{"formula": "Pd2AgZn", "sg": "Fm-3m", "case": "Pt_Pd, sublattice concentration 1/16", "xc": "optB88-vdW", "remark": "doubtful: it includes the strain energy of another functional's geometry", "substitution energy [eV]": 0.16}
{"formula": "SrPd2P4", "sg": "I4/mmm", "case": "(100) surface, 6.9 Å slab", "xc": "r2SCAN", "surface formation energy [J m-2]": 0.58}
{"formula": "tetragonal scheelite BiVO4", "sg": "I41/a", "case": "(101) surface, 9.3 Å film", "xc": "HLE16", "electron affinity (EA) [eV]": 5.05}
{"formula": "Hf2Rh6C", "sg": "Fm-3m", "case": "neutral C vacancy, 36-atom cell, from the pure elements", "xc": "r2SCAN", "E_f [eV]": 0.49}